1. Cs4FH3 (I4/mmm): PBEsol lowest ω_opt(Γ) (< 0 if imaginary) 35.56 1/cm
2. Ba3Se9SrTa2 (P-3m1): r2SCAN reciprocal of the direction-averaged inverse hole effective mass 0.624 m₀
3. AgIn (P6_3/mmc): MACE-MPA-0 (machine-learned potential) formation energy from the elements 0.0 eV/atom
4. tristrontium tungstate (C2/m): vdW-DF reciprocal of the direction-averaged inverse hole effective mass 2.774 m₀
5. AgInO8Te2 (C2/m), -1.5% equibiaxial strain in (001): HSE06 first-shell Te bond distance (max.) 1.820 angstrom, strain perpendicular to the (001) plane 1.248 %
6. GeLi2MgSSe3 (P1): TPSS volume per atom 24 Å3/atom
7. Be2Se2TeZn (I-4m2): PET-OMat-S (machine-learned potential) elastic modulus C44 47.15 GPa, ν_VRH 0.240, vL (polycrystal) 4.770 km/s, transverse elastic wave velocity in the polycrystal 2.788 km/s, Debye temperature ΘD from the average sound velocity 332.8 K
8. Cd2SiGePAs3 (P1): r2SCAN+D3(BJ)-ATM formation energy from the elements -0.2 eV/atom